DFT results

* palladium (Pd) (Fm-3m), interstitial sulfur (S_i), in equilibrium with S2 at 1 bar, compound phases excluded: r2SCAN+rVV10 on rescaled r2SCAN geometries (remark: not checked against measurements; run without spin, though r2SCAN would give the crystal moments) log10 of the sulfur solubility (atoms per host atom) at 800 °C -2.6